When NaLa₂Ni₂N₃ (space group I4/mmm) (double counting: following, kelvin: 600) is calculated with PBEsol+DMFT at 600 K, paramagnetic, the DMFT spectral gap in the paramagnetic state is 0.0 eV, the DMFT mass renormalization is 1.3, the γ_DMFT per f.u. is 11.1 mJ/(mol K²), the largest screened local moment along one axis from paramagnetic DMFT is 0.1 μ_B and the maximum instantaneous local moment along a single axis (DMFT) is 1.03 μ_B.